crystal & case & functional & remark & result \\
\hline
(2×1)-reconstructed Si(100) carrying one Cl on every dimer atom & etch step Cl2(g) → Cl (held as an anion, near the surface but with no covalent bond to it) + Cl (on the site's own Si and its neighbour Si), with the surface's Si-Si (the named bond) parted (the first reaction of Cl2 near the Si-Si dimer bond of (*Ge)(*Si)(*SiCl)SiCl; Ge in place of one of the site's Si neighbours), cell area 1.18 nm² & rev-vdW-DF2//r²SCAN+rVV10 & not checked against measurements & initial-state adsorption energy E$_{ads}$ (negative values indicate binding) -0.16 eV; ΔE$_{rxn}$ (separated reactants → product) -0.19 eV \\
α-cristobalite SiO$_2$ cut along the (101) plane and hydroxylated to 4.9 Q³ Si–OH groups per nm² & etch step (*NH)2(*O)SiF + H2O(g) → (*NH)2SiF(OH) + *OH (H2O breaking the Si-O back bond; NH in place of two of the site's O neighbours), in-plane cell area of 1.63 nm² & HSE06-D3(BJ)//r²SCAN+rVV10 with a CCSD(T) cluster correction & not checked against measurements & binding energy of the reactant to the surface (negative if bound) -0.65 eV; ΔE (separated reactants → product) 0.29 eV \\